1. BPbY3 (space group Pm-3m, no. 221): DFT-r2SCAN ΔHf -0.56 eV per atom
2. AgMg2(001) (space group I4/mmm, no. 139): DFT-r2SCAN specific surface energy 0.78 J/m^2
3. AlClO (space group Pmmn, no. 59): r2SCAN+rVV10 theoretical direct band gap 6.93 eV
4. Ir/Ru(0001) with an interlayer of Re (100 °C, 100 Pa): VASP (RPBE) minimum energy change for swapping with a second-layer atom 0.91 eV, energy barrier for the OH + H reaction 0.60 eV, log₁₀ of the cleaning time t_clean in s 5.01